Computed values

We ran r²SCAN on a neutral bismuth monovacancy in ThBi2O4S (P2/m, monoclinic) (Bi-rich growth conditions) and found that its ΔEf is 4.2 eV.

We ran r²SCAN on a neutral O vacancy in PbZrO4 (P21) (O-rich) and found that its ΔEf is 2.0 eV.

When a neutral tin monovacancy in NbSnS2 (P6_3/mmc, hexagonal) (Sn-rich growth conditions) is calculated with r²SCAN, the ΔEf is 0.6 eV.

We ran r²SCAN on a neutral N vacancy in LiHf2N3 (P-3m1) (N-rich) and found that its ΔEf is 4.4 eV.